An oxygen-on-boron substitution (O_B) in AlB2 [#191] (6.25% O doping) was studied in r2SCAN+rVV10, where its DOS within ~0.4 eV of EF equals 0.122 states/eV per atom.
Within mTASK, the (010) surface of CaNbBi2O8 [#65] (film 3.6 angstroms in thickness) is found to have a DOS within ~0.2 eV of EF of 0.280 states/eV per atom.
The (010) surface of BaSn2Te3 [#2] (film 20.9 angstroms in thickness) was studied in DFT (PBEsol), where its EA equals 4.6 eV.
A tellurium-on-sulfur substitution (Te_S) (2-fold site) in CuPS3 [#136] (1 out of 24) was studied in PET-MAD-S 1.6 (machine-learned potential), where its substitution energy E_sub equals 0.8 eV.